Au₂BrCl (No. 119) was studied in PET-MAD-S 1.6+D3(BJ) (machine-learned potential), where its energy of formation equals -0.27 eV per atom.
Within GGA-PBE, zircon-type GdVO₄ is found to have an energy of formation of -3.02 eV per atom.